Calculated properties

tetragonal Ca3F2N2Sr [P-4m2, #115] by DD-RSH-CAM => bandgap calculated with the DD-RSH-CAM functional 2.85 eV